Calculated properties

cubic BaSrTi<sub>2</sub>O<sub>6</sub> (space group Fm-3m, #225) / PBE (remark: doubtful: the cell and its end members may not have kept one structure) / mixing enthalpy with respect to I4/mcm SrTiO<sub>3</sub> and I4/mcm BaTiO<sub>3</sub>: 6.561 meV per atom